Calculated properties

rev-vdW-DF2 predicts that Sn_4 supported on CH3-passivated Si(111), every top-layer Si atom capped by a single CH3 (minimum-energy configuration found, non-reacted with the surface) (remark: the same calculation in r2SCAN+rVV10 missed its lab check; the program warned about an electronic state) has a binding energy per atom against free atoms (positive if bound) of 2.42 eV. r2SCAN+rVV10 gives a 5-atom In cluster on α-cristobalite SiO2(101) with 2.4 OSiMe3 and 2.4 OH per nm² (lowest form found, unreacted with the surface) (remark: this method missed its lab check; may include a change of the surface itself; an atom lies within the surface; rests on an intact structure that is metastable against reacting with the surface) a binding energy per atom against free atoms (positive if bound) of 1.57 eV and an energy to split into adsorbed clusters of 3 and 2 atoms of 2.11 eV.